Task: estimate the DFT (r2SCAN) result for Hf2WMo3N6 (P3m1) (at 4.5 GPa).
Answer: volumetric strain -1.346 %

Task: estimate the DFT-PBEsol result for TiWN2 (R-3m) (at 16 GPa).
Answer: volumetric strain -4.154 %

Task: estimate the DFT-PBE result for tetragonal bismuth niobate (I-4m2, no. 119) (10 GPa).
Answer: volumetric strain -6.032 %

Task: estimate the DFT-PBE result for hexagonal NiCoIn (P6_3/mmc, no. 194) (12 GPa).
Answer: volumetric strain -7.343 %

Task: estimate the PBE+D3(BJ) result for trigonal zirconium ditelluride (P-3m1, no. 164) (4 GPa).
Answer: volumetric strain -8.313 %

Task: estimate the DFT-PBE result for rhombohedral ordered Ge0.3Si0.7 (R3m, no. 160) (3 GPa).
Answer: volumetric strain -3.403 %

Q: What does DFT-PBE give for rhombohedral Hf2CSi (R-3m, no. 166) (2 GPa)?
A: The volumetric strain is -1.215 %.

Task: estimate the DFT-PBEsol result for TaCr2 (P63/mmc) (at 20 GPa).
Answer: volumetric strain -6.474 %